crystal & space group & case & functional & remark & result \\
\hline
fluorite calcium difluoride & - & substitutional copper impurity at the calcium site & DFT-r2SCAN & this charge state isn't settled & nearest-neighbour Cu–F distance, charge state 0 2.00 Å; off-center distance of the Cu dopant, charge state 0 0.02 Å; nearest-neighbour Cu–F distance, charge state -3 2.63 Å; off-center distance of the Cu dopant, charge state -3 1.17 Å \\
orthorhombic YF3 & Pnma & Cu on Y's site & DFT-HSE06 & this charge state isn't settled & nearest-neighbour Cu–F distance, charge state -1 1.93 Å; off-center distance of the Cu dopant, charge state -1 0.81 Å; nearest-neighbour Cu–F distance, charge state -2 2.30 Å; off-center distance of the Cu dopant, charge state -2 0.25 Å; nearest-neighbour Cu–F distance, charge state -4 2.15 Å; off-center distance of the Cu dopant, charge state -4 1.24 Å \\